Computed values

Crystal & Symmetry & Method & Computed energy gap [eV] \\
\hline
trigonal Bi(IO3)2Cl & P3 & HSE06 & 4.0 \\